Computed values

rearranged form of amorphous SiO2 with F, one impact of a neutral 35 eV Ar atom, incident along the normal, aimed at a point 0.1 Å from the middle of the widest gap between the top atoms, on a line that passes 1.84 Å from F 0.5 Å below the top and 1.56 Å from O 1.2 Å below the top, slab at 0 K; r²SCAN molecular dynamics (remark: not checked against measurements; one trajectory, not a mean; a learned potential made the glass); outgoing angle of the reflected argon atom with respect to the surface normal: 30 deg; scattering angle θ of reflected argon (from the direction of incidence): 150 deg
graphite(0001), one impact of a neutral 5 eV Ar atom, incident at 60° from the normal, on a line that passes 1.38 Å from C at the top and 1.31 Å from C at the top, slab at 0 K; r²SCAN molecular dynamics (remark: not checked against measurements; one trajectory, not a mean); outgoing angle of the reflected argon atom with respect to the surface normal: 68 deg; scattering angle θ of reflected argon (from the direction of incidence): 52 deg